## amorphous In-Ga-Zn oxide (In:Ga:Zn = 3:1:2), O atom (of a hydroxyl; neighbours Ga at 1.89 Å (which has 4 O), In at 2.13 Å (5 O); H at 0.977 Å; 0.98 Å from the defect) at interstitial H (charge -1; as a hydroxyl; nearest metals Ga at 2.4 Å, In at 2.6 Å, In at 2.7 Å, Zn at 3.3 Å and In at 3.6 Å)
HSE06 on r2SCAN geometries results
remark: such values missed their lab check; a learned potential made the glass; it may ionize in a larger cell; metals trap two of the electrons, and in HSE06 such forms are almost never as stable as charge +1
quadrupole coupling C_Q of ¹⁷O: 7.88 MHz
field-gradient asymmetry η: 0.64

## CsCl-type OsTi, relaxed using the r2SCAN functional
r2SCAN+SOC results
product ρλ of resistivity and mean free path (constant mean free path): 24.0 ×10⁻¹⁶ Ω m²

## a-Si3N4 surface model with NH2 and NH terminations (areal densities of 4.3 and 4.3 nm⁻², respectively), band of the symmetric N-H stretch of hydrogen-bonded NH2 bonded to Si (mixed with the antisymmetric N-H stretch of weakly hydrogen-bonded NH2 bonded to Si; one mode per cell), lateral cell size 1.2 nm²
rev-vdW-DF2 results
remark: not checked against measurements; one small patch, and a learned potential made the glass
infrared intensity (per cell, field normal to the surface): 0.0 km/mol

## isolated system of one neutral helium atom and one neutral tellurium atom, lowest electronic state found, relative to the separated-atom limit
scalar-relativistic Hartree-Fock results
remark: not checked against measurements
interaction energy (0.35 Å apart): 626.5 eV
interaction energy (0.4 Å apart): 446.8 eV
interaction energy (0.45 Å apart): 329.2 eV
interaction energy (0.5 Å apart): 249.6 eV
interaction energy (0.6 Å apart): 152.1 eV
interaction energy (0.7 Å apart): 95.21 eV